Calculated properties

Compound  Symmetry  Case  Functional  Remark  Result
the reaction CH3O* → HCHO* + H* on Ni/Si-terminated NiSi(010) (axes b < a < c)  -  -  RPBE//rev-vdW-DF2  -  Ea from the adsorbed reactant 1.38 eV
amorphous SiO2 with 4.1 OH/nm²  -  reaction O-H* + O-AlMe(OiPr)* → (O)2Al(OiPr)* + CH4 (later ligand exchange; following O-H* + AlMe2(OiPr) → O-AlMe(OiPr)* + CH4; the grafted Al is bonded to one O and one OH of the surface), 1.45 nm² cell  r²SCAN+rVV10  this method missed its lab check on barriers; a higher saddle may lie on the way; one patch of a glass that a learned potential made  activation energy 0.87 eV
MoP  P-6m2  free-standing 1.12 nm thick (10-10) film, 8 atomic layers, unlike faces with the top one P-terminated, with 9.7 F atoms/nm² adsorbed in an ordered layer on the top face, 300 K, current along [1-210]  DFT-r2SCAN  not checked against measurements  ballistic conductance per unit width at E − EF = -0.2 eV 8.60 G₀/nm; ballistic conductance per unit width at E − EF = -0.1 eV 7.93 G₀/nm; ballistic conductance per unit width at E − EF = +0.1 eV 7.85 G₀/nm; ballistic conductance per unit width at E − EF = +0.2 eV 7.92 G₀/nm
2H-tungsten(IV) sulfide  -  interstitial fluorine (F_i)  DD-RSH-CAM  a lower state may be missing; a further charge may be stable; this method missed its lab check  highest stable charge state 1 e; lowest stable net charge -1 e
amorphous InZnO_x (In/Zn = 1/3)  -  Zn atom (neighbours O at 1.93, 1.95, 2.03 and 2.05 Å; nearest metal Zn at 2.55 Å; 1.83 Å from the defect) at an O vacancy (charge +2; the missing O was bonded to 2 In and 2 Zn; nearest metals Zn at 1.8 Å, Zn at 2.4 Å, In at 2.6 Å, Zn at 2.6 Å and In at 2.7 Å)  DFT-r2SCAN  not checked against measurements; a learned potential made the glass; without the cell's charged background, about 0.2 eV higher per unit of positive charge; with the core hole its sign may differ  Zn 1s BE shift (initial state only) vs. mean Zn BE of the defect-free film 0.63 eV; initial-state Zn 1s core-level binding energy shift relative to the same atom in the defect-free structure 0.61 eV
aqueous conversion of [InF3(H2O)4] (pentagonal bipyramidal, singlet) to [InF3(H2O)3] (octahedral, singlet)  -  balanced by liquid water  PBE0-D3(BJ)/SMD//B3LYP-D4 with no outer waters  not checked against measurements  standard Gibbs free energy change at 25 °C -25.1 kJ/mol
bare Cu(111)  -  ordered monolayer of the thiol C10H5F17S (R-SH → RS* + ½ H2, R = 1H,1H,2H,2H-perfluorodecyl), 3.04 molecules per nm², 1 per cell  rev-vdW-DF2  this kind of calculation missed its lab check; without the metal adatoms that real thiolates bind; such changes were mostly too negative  work function difference (coated minus uncoated) 0.07 eV
scandium trialuminide  Pm-3m  scandium-site zinc (Zn_Sc), rich limits set by the pure elements or spontaneous vacancies, ignoring other compounds  optB86b-vdW on r²SCAN geometries  not checked against measurements  solution energy of Zn under Al-rich conditions, relative to bulk Zn 0.81 eV; solution energy of Zn under Sc-rich conditions, relative to bulk Zn 2.73 eV
otherwise H-terminated Si(001)-(2×1) with rebonded SB steps  -  reaction SiH3CH3(g) → SiH2CH3* + H* (dissociative adsorption) at two neighbouring rebonded atoms at a step's foot (bare Si and bare Si), 4.73 nm² cell  RPBE//r²SCAN+rVV10  r2SCAN+rVV10 missed its lab check on barriers; the saddle may be that of another motion  surface reaction barrier from the adsorbed reactant, E_act 0.01 eV; transition-state energy relative to the separated reactants 0.12 eV; backward reaction barrier 2.14 eV; maximum uphill energy along the reaction pathway, from any state to any later one 0.12 eV
Na adatom on a free-standing 1H-WSe2 monolayer with two neighbouring V_Se2 column vacancies, top and bottom Se missing in each  -  -  RPBE on r²SCAN+rVV10 geometries  not checked against measurements; leaving the opening costs more  cross-layer diffusion barrier starting at the landing site 1.74 eV
bare C54-TiSi2(001)  -  reaction Hf(NMe2)4 → Hf(NMe2)3* + NMe2* (Hf(NMe2)4 = tetrakis(dimethylamido)hafnium) at a full inhibitor layer of acetylacetone (enol) (bound by Hacac → C5H7O2* + H*; 2.6 per nm²), 1.57 nm² cell  r²SCAN+rVV10  not checked against measurements; the slab has a lower form  ΔE_rxn (separated reactants → adsorbed products) 2.32 eV
amorphous TiO2 with 4.1 OH/nm²  -  reaction C4H12NOSi* + H2O → C4H13NOSi + OH* at a full inhibitor layer of bis(dimethylamino)dimethylsilane (bound by SiMe2(NMe2)2 + H* → SiC4H12N* + C2H7N; 2.0 per nm²), 1.46 nm² cell  rev-vdW-DF2//r²SCAN+rVV10  r2SCAN+rVV10 missed its lab check on layers' densities and losses; a higher saddle may lie on the way; one patch of a glass that a learned potential made  ETS − EIS, with the adsorbed state as initial state (IS) 1.09 eV; transition-state energy relative to the separated reactants 0.47 eV
aluminium antimonide  -  aluminum-site magnesium (Mg_Al), with the pure elements as reservoirs  DFT-HSE06  not checked against measurements  defect formation energy at mid-gap -0.01 eV; equilibrium charge state for a mid-gap Fermi level -1 e; E_form at the VBM (q = 0) 0.69 eV; E_form at the VBM (q = -1) 0.87 eV
0.25 ML O(fcc)/Ir(111)-(2×2)  -  I atom (bonded to 3 Ir of the surface; accepting an H bond from O) of reacted HI (split into I (on Ir) and H (on O)), coverage 0.98 per nm²  r²SCAN+rVV10  other products may be lower  shortest I–Ir bond length to the surface 2.70 Å; longest I–Ir bond length to the surface 2.82 Å; hydrogen-bond distance to the H of the donor O–H group 2.91 Å; Δz above the uppermost heavy atom of the adsorbate-free surface 1.0 Å
amorphous InGaZnO4 with a low mass density of 5.24 g cm⁻³  -  Ga atom (bonded to 4 O; 3.27 Å from the defect) at an O vacancy (charge 0; the missing O was bonded to 1 In, 1 Ga and 1 Zn; nearest metals Zn at 1.7 Å, In at 1.7 Å, Ga at 2.8 Å, In at 3.1 Å and Ga at 3.3 Å)  DFT-r2SCAN  not checked against measurements; a learned potential made the glass; with the core hole its sign may differ  Ga 1s BE shift (initial state only) vs. mean Ga BE of the defect-free film 0.02 eV; initial-state Ga 1s core-level binding energy shift relative to the same atom in the defect-free structure 0.07 eV
monoclinic hafnium(IV) oxide  P2_1/c  hafnium-site palladium (Pd_Hf), net spin 1 μB at charge -1 and 0 μB at charge -2, in a metastable form at charge -1  HSE06 + one-dimensional multiphonon theory  the carrier changes its orbital on the way; the host also self-traps holes; from an extrapolated curve; other routes probably dominate; near or past the s-wave limit, so it only shows fast capture; depends on where the coupling is taken; such values missed their lab check badly, and real capture can be far faster  hole trapping cross-section at room temperature, direct multiphonon mechanism, trap charge -2 before capture 5e-15 cm²; hole trapping cross-section at 150 K, direct multiphonon mechanism, trap charge -2 before capture 3e-15 cm²; hole trapping cross-section at 450 K, direct multiphonon mechanism, trap charge -2 before capture 9e-15 cm²; Cp (300 K, direct multiphonon capture, defect charge q = -2 before capture) 3.3e-08 cm³/s; local Arrhenius activation energy of the cross-section for capturing a hole at charge -2, near 300 K 0.03 eV
interstitial H near the interface of HfO2 on Si(001)  -  0.3 Å into the Si from interface 1, the upper (001) face of Si against HfO2, bonded to 1 O at charge +1, bonded to 2 Hf at charge -1  DFT-HSE06  one site in one model; one charge is only metastable; a lower state of another sort isn't counted; its depth differs with its charge; this method missed its lab check  energy of the +1/0 charge transition level above the valence-band maximum of silicon 3.09 eV; (+1/0) charge transition level below the CBM of Si -1.96 eV; thermodynamic transition level ε(+1/0) relative to the valence band maximum of amorphous HfO2 5.26 eV; E_CBM(a-HfO2) − ε(+1/0) 0.29 eV; energy of the 0/-1 charge transition level above the valence-band maximum of silicon -0.23 eV; (0/-1) charge transition level below the CBM of Si 1.35 eV
aluminium  Fm-3m  in compression along [111], other stresses relaxed  DFT-r2SCAN  past the first instability in r2SCAN  true compressive stress at 14% compression 19.5 GPa; true compressive stress at 15% compression 19.3 GPa; true compressive stress at 16% compression 18.5 GPa
monoclinic (P21/c) Hf0.5Zr0.5O2 with Sn on 6.25% of the cation sites  -  clamped to the polar phase's (111) plane at 0% biaxial strain, in its own lowest orientation, one quasi-random Hf15Zr15Sn2O64 cell  DFT-r2SCAN  not checked against measurements; the monoclinic phase is strongly distorted  mean static dielectric constant at fixed strain 25.5; static permittivity normal to the film at fixed strain, with its long axis at about 55° to the film's normal, its twofold axis at about 55° to the film's normal and the normal within its acute angle 21.4; ε∞ (mean) 4.66; smallest principal component of the clamped static dielectric tensor 16.1; middle principal static relative permittivity at fixed strain 23.8; highest principal component of the static clamped-strain permittivity 36.6
gas-phase dissociation GaBr3(py) → GaBr2(py) + Br  -  py: pyridine  ωB97M-V//ωB97X-D3(BJ)  not checked against measurements  bond cleavage energy at 0 K 3.77 eV
freestanding (100)-oriented film of rocksalt MgO (Fm-3m, 8 cation layers thick)  -  2×2 cell, with 1 × (O replaced by 2 F) on each face per 35 Å² cell  r²SCAN+rVV10  not checked against measurements  eff. coordination no., cation layer 1 from the surface, avg. of both faces 5.2; eff. coordination no., cation layer 2 from the surface, avg. of both faces 5.9; eff. coordination no., cation layer 3 from the surface, avg. of both faces 6.0; eff. coordination no., cation layer 4 from the surface, avg. of both faces 6.0
amorphous Si3N4 with 4.3 NH2 and 4.3 NH per nm²  -  reaction N-H* + Ru(PhEt)(Et-chd) → N-Ru(Et-chd)(PhEt·H)* (Ru(PhEt)(Et-chd) = (1-ethyl-1,4-cyclohexadiene)(ethylbenzene)ruthenium) at a full inhibitor layer of acetylacetone (enol) (bound by Hacac + NH2* → C5H7O2* + NH3; 3.4 per nm²), less one molecule per cell,, 1.16 nm² cell, gas at 10 Pa  transition-state theory on optB88-vdW//r²SCAN+rVV10  not checked against measurements; a higher saddle may lie on the way; its edge-sharing tetrahedra may be unusually reactive; one patch of a glass that a learned potential made; the slab has a lower form; with estimated vibrations  log10(k/s⁻¹) from the adsorbed state at 250 °C -13.0
a-Al2O3/a-In3GaZn2O8 stack  -  Zn atom (bonded to 4 O at 1.92 to 2.07 Å; 0.8 Å into the amorphous In3GaZn2O8 from the interface) in a stack  r²SCAN ΔSCF on HSE06 geometries  atoms' shifts narrowly missed their lab check; one small model of the interface  Zn 2p BE shift (reference: mean peak position inside the amorphous In3GaZn2O8 film) 0.34 eV
gas-phase dissociative ionization e⁻ + BCl2(OtBu) → BCl(OtBu)⁺ + Cl + 2 e⁻  -  -  r²SCAN-D4//ωB97X-D3(BJ)  not checked against measurements  0 K thermochemical threshold energy 11.12 eV
In-doped wurtzite Ga0.75Sc0.25N with In on 4.17% of cation sites  -  stress-free, one quasi-random Ga34Sc12In2N48 cell  DFT (LDA)  not checked against measurements  cell length a 3.252 Å; c-axis lattice constant 5.173 Å
the gas-phase dissociative ionization e⁻ + Ti(CF3)(OMe)3 → Ti(CF3)(OMe)2 + OCH3⁺ (rearranged) + 2 e⁻  -  -  PBE0-D3(BJ)//ωB97X-D3(BJ)  not checked against measurements  0 K thermochemical threshold energy 11.38 eV
gaseous CH2NHMe  -  name: methylaminomethyl radical  binary-encounter-Bethe (BEB) theory on Hartree-Fock orbitals with an ωB97M-V threshold  not checked against measurements  total EI cross section (8 eV) 0.215 Å²; total EI cross section (10 eV) 0.506 Å²; total EI cross section (12 eV) 0.817 Å²; total EI cross section (15 eV) 1.38 Å²; total EI cross section (20 eV) 2.90 Å²; total EI cross section (30 eV) 5.38 Å²
amorphous In-Ga-Zn-O (In:Ga:Zn = 2:1:1)  -  O atom (bonded to 1 In, 1 Ga and 1 Zn; 3.43 Å from the defect) at interstitial H (charge -1; as H on metal; nearest metals In at 1.7 Å, In at 2.1 Å, Zn at 2.5 Å, In at 3.2 Å and In at 3.4 Å)  DFT-r2SCAN  such values missed their lab check; a learned potential made the glass; usually not the lowest form at this charge; includes a lasting rearrangement of the glass; the sign means little, as η is near 1  C_Q(¹⁷O) 4.03 MHz; electric-field-gradient (EFG) asymmetry η 0.96
short-circuited Pt/BaTiO3/Pt heterostructure (tetragonal P4mm film, all layers (001)-oriented)  -  16 cation planes thick, ending in TiO2 below and BaO above, fcc Pt strained to fit the film, abrupt single-domain model, polarized toward the top interface  HSE06 band edges on the r²SCAN+rVV10 line-up  this method missed its lab check  electron SBH at the interface on the tail side of the polarization vector 0.85 eV; electron SBH at the interface on the head side of the polarization vector 1.46 eV; EF − EV at the interface that the polarisation points away from 2.49 eV; hole barrier Φh at the interface with positive bound polarization charge 1.89 eV
Mo3Al8  C2/m  0.2 at.% excess Al, cell with β = 101°  r²SCAN + transition-state theory with r²SCAN vibrations  this method missed its lab check on diffusion in compounds; a lower path may exist  Ea of the net-transport (non-tracer) diffusivity of Al along b at 300 °C 3.50 eV; log₁₀ of the b-axis Al diffusivity for net mass transport (not the tracer diffusivity) in cm²/s at 100 °C -47.4; log₁₀ of the b-axis Al diffusivity for net mass transport (not the tracer diffusivity) in cm²/s at 300 °C -30.9; log₁₀ of the b-axis Al diffusivity for net mass transport (not the tracer diffusivity) in cm²/s at 400 °C -26.3; frequency factor D0 of the aluminum net-transport diffusivity (not the tracer value), b-axis direction 0.7 cm²/s; ΔV* for Al diffusion ∥ b (net transport, not tracer) 0.72 atomic volumes
gaseous Nb(SiH3)F4  -  name: tetrafluoro(silyl)niobium  ωB97M-V without VV10//ωB97X-D3(BJ)  -  permanent dipole moment 0.57 D
amorphous Ga-Zn oxide (Ga:Zn = 5:1)  -  Ga atom (bonded to 5 O; 3.81 Å from the defect) at an O vacancy holding one H (charge -1; as H on metal; the missing O was bonded to 2 Ga and 1 Zn; nearest metals Ga at 1.2 Å, Ga at 1.8 Å, Zn at 2.5 Å, Ga at 3.3 Å and Ga at 3.3 Å)  LAK on r²SCAN geometries  such values missed their lab check; a learned potential made the glass; metals trap two of the electrons, and in HSE06 such forms are almost never as stable as charge +1  ⁷¹Ga C_Q -17.7 MHz